{"compound": "wurtz-stannite Li2CdGeO4", "method": "HSE", "calculated minimum direct band gap [eV]": 4.31}